Within HSE, CsKRb2Li4Te4 (space group I4mm) (remark: doubtful: it includes the strain energy of another functional's geometry) is found to have an energy of mixing from CsRbLi2Te2 and KRbLi2Te2 in the P4mm structure of 2.005 meV/atom.